DFT results

DFT-r2SCAN run on H_i in the interfacial region of Si₃N₄ on Si(001), 0.2 Å into the Si from interface 2, bonded to 1 N at charge +1, bonded to 1 Si at charge -1 (remark: one site in one model; one charge is only metastable; includes a wider rearrangement of the stack; its depth differs with its charge; the same calculation in HSE06 missed its lab check) finished: +1/-1 trap level above the silicon valence band edge = 1.33 eV
HISS run on Si vacancy near the interface of SiO2 on Si(001) under 1.5% biaxial compression, 7.7 Å into the Si from interface 1, at a site bonded to 4 Si (remark: one site in one model; the same calculation in HSE06 missed its lab check) finished: +1/0 trap level above the silicon valence band edge = 0.22 eV, 0/-1 trap level above the silicon valence band edge = 0.86 eV, -1/-2 trap level above the silicon valence band edge = 1.05 eV
DFT-HSE06 run on Si₄O₅N₂/Si(001), Si dangling bond (backed by three Si, a centre of the Pb family) with added S near the interface, 0.9 angstroms inside the silicon from interface 1 (remark: one site in one model; a metastable level; a lower structure may be missing; the passivant also bonds to other atoms; a nearby site is lower; a lower state of another sort isn't counted; this method missed its lab check) finished: 0/-1 trap level above the silicon valence band edge = 0.30 eV
DFT-r2SCAN run on Si dangling bond back-bonded to two Si and one O near the interface of the HfO₂/SiO₂/Si(001) stack, interface 4 (lower Si(001) face in contact with SiO₂), 0.5 Å into the Si (remark: one site in one model; one charge is only metastable; the same calculation in HSE06 failed its lab check) finished: +1/0 trap level above the silicon valence band edge = -0.03 eV, 0/-1 trap level above the silicon valence band edge = 0.84 eV
HISS run on V_O–F complex near the Si(001)/HfO₂ interface, 0.3 Å into the amorphous HfO2 from interface 1, the upper (001) face of Si against HfO2 (remark: one site in one model; one charge is only metastable; the same calculation in HSE06 missed its lab check) finished: +1/0 trap level above the silicon valence band edge = 1.83 eV, +1/-1 trap level above the silicon valence band edge = 1.43 eV
DFT-r2SCAN run on nitrogen vacancy (V_N) in the vicinity of the Si₂N₂O/Si(001) interface, 1.7 Å from interface 2 in a-Si₂N₂O, coordinated by 3 Si (remark: one site in one model; a nearby site is lower; a lower state of another sort isn't counted; the same calculation in HSE06 missed its lab check) finished: +1/0 trap level above the silicon valence band edge = 0.28 eV
DFT-r2SCAN run on interstitial H near the interfaces of Hf₀.₅Zr₀.₅O₂ on an interfacial SiO₂ layer on Si(001), 2.0 Å into the amorphous Hf0.5Zr0.5O2 from interface 3, the second interface of SiO2 with Hf0.5Zr0.5O2, bonded to 1 O at charge +1, bonded to 1 Hf + 1 Zr at charge -1 (remark: one site in one model; its depth differs with its charge; the same calculation in HSE06 missed its lab check) finished: +1/-1 trap level above the silicon valence band edge = 0.12 eV